orthorhombic ordered Mg0.5Hg0.5Se(010) slab in No. 31; r2SCAN; surface energy per unit area: 0.21 J m-2
orthorhombic Ac2Hg5 in No. 63; r2SCAN; mass density: 12.20 g cm⁻³; formation energy with respect to competing phases: 22 meV atom⁻¹; E_coh per atom: 1.84 eV per atom; N(EF): 0.57 per eV per atom
orthorhombic KZnScTe3 in No. 63; r2SCAN+rVV10; bulk elastic modulus: 26 GPa
Nd2Co2In in P4/mbm; r2SCAN (remark: 4f moments left out); maximum on-site magnetic moment: 1.58 Bohr magnetons; Js: 0.00 T; abs(P(EF)): 0.00 %; energy of the lowest non-ferromagnetic order relative to the ferromagnetic state: -15 meV per magnetic atom